First-principles data

An O atom (neighbours Ga at 1.88 Å (which has 4 O), Ga at 1.91 Å (4 O), Zn at 2.06 Å (4 O), Zn at 2.40 Å (4 O); 2.29 Å from the defect) at an O vacancy (charge 0; the missing O was bonded to 1 In, 1 Ga and 1 Zn; nearest metals Zn at 2.2 Å, In at 2.2 Å, Ga at 2.6 Å, Zn at 3.2 Å and Zn at 3.3 Å) in InGaZnO$_{4}$ in a low-density amorphous state at 5.53 g/cm³ (broadened by 1 eV, energy scale aligned to the experimental peak of ZnO) was studied in r²SCAN with half a core hole (remark: not checked against measurements; a learned potential made the glass; it may ionize in a larger cell), where its O K-edge absorption intensity at the top of peak 1 of 2 (as a cross section) equals 1.64 Mb and its σ$_{peak}$ (O K-edge, 2nd of 2 peaks) equals 0.44 Mb.

An O atom (neighbours Ga at 1.85 Å (which has 4 O), Ga at 1.87 Å (5 O), Zn at 2.08 Å (4 O)) in amorphous Ga-Zn mixed oxide with a molar Ga-to-Zn ratio of 5:1 (melt-quench model no. 2, without defects, 1 eV smearing, energy calibration from the experimental ZnO peak position) was studied in r²SCAN with half a core hole (remark: not checked against measurements; a learned potential made the glass), where its O K-edge absorption intensity at the top of peak 1 of 2 (as a cross section) equals 1.11 Mb and its σ$_{peak}$ (O K-edge, 2nd of 2 peaks) equals 1.36 Mb.